When a surface Mo atom (bonded to 10 Mo, and to F of the adsorbate; 0.1 Å above the adsorbate-free surface's top heavy atom; one of 3 alike) beside intact adsorbed SiF4 on pristine Mo(110) (adsorbed at an areal density of 0.89/nm²) is calculated with r2SCAN ΔSCF on r2SCAN+rVV10 geometries (remark: its lab check passed, but had no case like this; at best metastable, as a reacted form is lower), the EB(Mo 3d5/2) (EF = 0, calibrated to one experimental line) is 227.91 eV, the Mo 3d5/2 BE shift from the substrate signal is 0.02 eV, the Mo 3d5/2 CLS in the initial-state approximation, relative to the substrate peak is 0.15 eV and the core-hole screening contribution to the Mo 3d5/2 BE shift relative to the substrate signal is -0.13 eV.